Simulation summary

compound  method  remark  longest aluminum-carbon bond length in the adsorbate [Å]  maximum C–C bond distance in the adsorbate [Å]  intramolecular C–H bond length of the adsorbed species [Å]  intramolecular Al–H bond length of the adsorbed species [Å]
Al(C2H5)3Cl adsorbed on Al/Ru-terminated RuAl(110)  rev-vdW-DF2  a bond is so stretched that an adsorbate may be little more than its pieces; some starts fell apart, so it may be short-lived  2.46  1.54  1.20  2.02